r2SCAN+D3(BJ) run on Ca2MgPt4Ge3 (C222), neutral vacant Pt site (VPt) (site 2 of 3), 30-atom simulation cell finished: DOS near EF (about ±0.4 eV) = 0.437 states/eV per atom
MS-B86bl run on LaRhPtAl2 (P4/nmm), neutral vacant La site (VLa), 30-atom simulation cell finished: DOS near EF (about ±0.4 eV) = 0.521 states/eV per atom